DFT results

According to PBEsol, Fe substituting for Ni in Ir4NiCuGa2 (space group P4/mmm) (1 in 4) has a cell parameter a of 4.203 Å, a unit-cell edge length c of 5.959 Å, a mean distance between the dopant and its 8 nearest neighbours of 2.574 Å and a relative change in mean atomic volume of 0.393 %. According to BEEF-vdW, a free-standing 2D crystal of orthorhombic PbO (space group Pnma) (1-layer) has a direction-averaged hole mass m_h (harmonic mean) of 0.595 m0. According to r²SCAN+D3(BJ), a neutral Te-on-S antisite (site 1 of 2) in Hf3S5Te (space group P31m) (27-atom cell) has an average displacement of first-nearest-neighbor atoms away from the defect site of 0.068 Å and a largest host-atom relaxation distance of 0.108 Å. At the r2SCAN level, tetragonal Ca2CuFeO3Se (space group P4/nmm) shows a net magnetization of 0.60 Bohr magnetons per atom. According to HSE06, the (001) surface of CaIn3Bi2 (space group C2/c) (4.5 Å film) has an electron work function of 4.37 eV. According to HSE06, the (10-10) facet of hexagonal KCoCl3 (space group P6_3/mmc) (17.7 Å thick film) has a net magnetization of 0.60 Bohr magnetons per atom. At the OFR2 level, a (010) thin film of IrAsTe (≈12 Å thick, Te → Se substitution at the outermost Te sites) shows a calculated min. direct gap of 0.919 eV. At the r²SCAN+D3(BJ) level, orthorhombic Zr2Ru3PdSi3 (space group Amm2) shows an electronic DOS in a window of about ±0.2 eV centered on the Fermi energy of 0.630 states/eV per atom. According to LDA, monoclinic Y4HfZrAs5P (space group Cm) (remark: doubtful: it includes the strain energy of another functional's geometry) has a formation energy from the elements of -1.51 eV per atom. According to HSE06, a neutral vacant Sc site (Va(Sc)) in orthorhombic Sc2ZrO (space group Cmmm) (relative to the pure elements, supercell of 36 atoms) (remark: doubtful: it includes the strain energy of another functional's geometry) has a defect formation enthalpy ΔH_f of 2.45 eV. According to r2SCAN, the (101) facet of tetragonal Cr2Rh3Zn (space group P4/mmm) (8.5 Å thick film) has a net magnetization of 1.07 Bohr magnetons per atom. According to r²SCAN+SOC, tetragonal NpFe4Al8 (space group I4/mmm) has an electronic DOS in a window of about ±0.4 eV centered on the Fermi energy of 0.605 states/eV per atom, a maximum spin magnetic moment on a single atom of 3.133 μ_B and a magnitude of the largest atomic orbital magnetic moment of 1.572 μ_B. According to r2SCAN, Hf-site Zr (Zr(Hf)) in rhombohedral Hf6O (space group R-3) (site fraction 1/24) has a cell parameter a of 5.554 Å, a unit-cell edge length c of 15.30 Å, a ⟨d_NN⟩ at the dopant site of 2.288 Å and a relative change in mean atomic volume of 0.225 %. According to PBEsol, La-site Sr (Sr(La)) (site 1 of 2) in rhombohedral CaLa2Ir (space group R3m) (site fraction 1/14) has a ΔE_sub of 0.55 eV. According to PBEsol, the (110) facet of tetragonal MgBeSe2 (space group I-42d) (10.0 Å thick film) has a surface energy γ of 0.53 J m⁻². According to r²SCAN+SOC, monoclinic Ti10PdSb5 (space group C2) has an electronic DOS in a window of about ±0.4 eV centered on the Fermi energy of 0.857 states/eV per atom. According to r²SCAN+rVV10, the (100) facet of orthorhombic Ni2SnSb (space group Pbcm) (7.9 Å thick film) has an electronic DOS in a window of about ±0.2 eV centered on the Fermi energy of 0.653 states/eV per atom. According to PBEsol, Pd-site Pt (Pt(Pd)) (5-fold site) in rhombohedral MgPd4Sn2 (space group R-3m) (site fraction 1/16) has an electronic DOS in a window of about ±0.4 eV centered on the Fermi energy of 0.468 states/eV per atom. At the rev-vdW-DF2 level, monoclinic Sn2PtSe2S4 (space group Cm) shows an effective mass of electrons of 0.37 m0. According to PBEsol, the (100) facet of monoclinic Ga6PAs5 (space group C2) (17.9 Å thick film) has a VBM depth below vacuum of 4.95 eV. According to PET-OMat-S (machine-learned potential), orthorhombic NbV2Ir5 (space group Amm2) has a bulk modulus K of 270 GPa. According to PBEsol, Sn-site Pb (Pb(Sn)) in tetragonal Ga2SnBi2 (space group I4/mmm) (site fraction 1/5) has an electronic DOS in a window of about ±0.4 eV centered on the Fermi energy of 0.533 states/eV per atom. At the r2SCAN level, Au substituting for Ag in CaAg2Zn2 (space group I4/mmm) (1 in 10) shows an electronic DOS in a window of about ±0.4 eV centered on the Fermi energy of 0.409 states/eV per atom. According to MACE-MPA-0 (machine-learned potential), Si-site Li (Li(Si)) in monoclinic Lu2Si2O7 (space group C2/m) (site fraction 1/6) has a ΔE_sub of 9.94 eV.